DFT results

With r2SCAN+SOC, we obtain for NbNiCuAl [P$\bar{6}$m2, No. 187] a volume per atom of 13.8 Å³/atom. With DFT-r2SCAN, we obtain for Ag$_{2}$InGaSe$_{2}$Te$_{2}$ [C2, No. 5] (+2% isotropic strain within the (001) plane) (remark: without LO-TO splitting) a maximum zone-center phonon frequency (no LO-TO splitting) of 211 cm-1. Calculations on LaYRuPd [F-43m] with DFT-r2SCAN yield a resistivity ρ at 300 K of 26.3 μΩ cm. With MACE-MPA-0 (machine-learned potential), we obtain for Ni$_{3}$Ga [Pm$\bar{3}$m, No. 221] (remark: without LO-TO splitting) a maximum zone-center phonon frequency (no LO-TO splitting) of 252 cm-1. With r2SCAN+D4, we obtain for Cu$_{2}$SiSe$_{3}$ [Cmc2$_{1}$, No. 36] an effective mass of electrons of 0.14 mₑ. With rSCAN, we obtain for Ti3V3C4Si2 [P3m1] (on the lattice of Ti3Ta3C4Si2) a N(E) within ~0.4 eV of E$_{F}$ of 0.485 states/eV per atom. With DFT-PBEsol, we obtain for BaSr2Mg [P4mm] (on the lattice of BaSr2Zn) a computed electronic band gap of 0.00 eV. Calculations on BaIrNiCu [R3m, No. 160] (+0.8% isotropic strain within the (0001) plane) with DFT (LDA) (remark: doubtful) yield a ⟨v$_{F}$⟩ of 2.242 10⁵ m/s. With DFT-PBEsol, we obtain for KBC [P6$_{3}$/mmc, No. 194] (remark: without LO-TO splitting) a maximum zone-center phonon frequency (no LO-TO splitting) of 954 cm-1. With PET-OMat-S (machine-learned potential), we obtain for Pt$_{5}$NiSi$_{3}$ [Amm2, No. 38] a Hill-averaged shear modulus G$_{H}$ of 39.60 GPa, an E$_{VRH}$ of 111.2 GPa, a ν (Hill average) of 0.404, an isotropic aggregate V$_{P}$ of 4.119 km s⁻¹, a transverse wave speed c$_{T}$ in a polycrystalline solid of 1.656 km s⁻¹ and a θ$_{D}$ from elastic constants of 230.1 K. With DFT-r2SCAN, we obtain for Sr$_{2}$CdO$_{3}$ [I4/mmm, No. 139] (at p = 8 GPa) a volume per atom of 14.8 Å³/atom. With DFT-HSE06, we obtain for RuSi2 [I4/mcm] a minimum optical phonon frequency ω$_{min}$ at the Γ point (imaginary modes negative) of 67.66 cm-1. Calculations on Cd$_{2}$HgZnSe$_{2}$S$_{2}$ [Pmm2, No. 25] with DFT-r2SCAN yield a volume per atom of 25.6 Å³/atom. With DFT-PBEsol, we obtain for MoAuZn [P4mm] a minimum optical phonon frequency ω$_{min}$ at the Γ point (imaginary modes negative) of 57.86 cm-1. With DFT-PBEsol, we obtain for Au$_{3}$Cu$_{5}$ [Cmmm, No. 65] (at p = 12 GPa) a N(E) within ~0.2 eV of E$_{F}$ of 0.272 states/eV per atom. Calculations on Zr$_{2}$TiVAs$_{2}$ [Immm, No. 71] with DFT (LDA) yield a volume per atom of 16.3 Å³/atom.